Computed values

Within PBEsol+D3(BJ), BiS4Sb3Te2 (Cm) is found to have a theoretical Eg (direct) of 0.640 eV.
V10NiPt (P-1) was studied in HSE06, where its heat of formation equals -0.23 eV atom⁻¹.
Mo2Se2Te4W (P3m1) (biaxial ε∥ = -2%, (0001) plane) was studied in LDA, where its ΔE vs. the undeformed cell equals 11.54 meV/atom and its average in-plane stress (tensile positive) equals -4.047 GPa.
AlHKP (P63mc) was studied in optPBE-vdW (remark: without LO-TO splitting), where its highest Γ-point phonon frequency equals 1638 cm^-1.
Cd4MgSe5 (R3m) (biaxial ε∥ = -2.4%, (0001) plane) was studied in HISS, where its mean atomic volume equals 27.2 Å³/atom.
Within r2SCAN, Cu3S4Sb (P-43m) ([111] axis strained by +2.4%, remaining dimensions unchanged) is found to have a lowest zone-centre optic mode frequency (negative when imaginary) of 76.10 cm^-1.
MoGaAs (P4/nmm) was studied in PET-OMat-S (machine-learned potential), where its lowest zone-centre optic mode frequency (negative when imaginary) equals 92.75 cm^-1.
Within SevenNet-0 (machine-learned potential), Mg6HgO7 (I4/mmm) is found to have a bulk elastic modulus of 150 GPa.
Within r2SCAN, S8Sc3Y (P1) (remark: without LO-TO splitting) is found to have a highest Γ-point phonon frequency of 526 cm^-1.
Within r2SCAN, Ba4SeTe3 (Pmmm) (biaxial ε∥ = -0.8%, (001) plane) is found to have a static dielectric constant ε0 of 12.3.
AgS2Sc (I-42d) was studied in r2SCAN (remark: doubtful), where its directionally averaged hole effective mass (harmonic mean) equals 1.413 mₑ.
Within MACE-MPA-0 (machine-learned potential), Ag2CsKO4 (C2) is found to have a vt (polycrystal) of 1.546 km s⁻¹ and a θD^el of 178.1 K.